DFT results

RPBE predicts that rhombohedral MgCdS2 (space group R3m) (biaxially strained by +2% in the (0001) plane) has an electron band mass of 0.19 m_0. LDA predicts that orthorhombic FePtNi6 (space group Pmm2) (biaxially strained by +0.5% in the (001) plane) has a density of electronic states g(E) within roughly 0.2 eV on either side of the Fermi level of 1.276 states/eV per atom, a spin polarisation near the Fermi level of -68.53 % and a max. atomic spin moment m_s of 2.866 Bohr magnetons.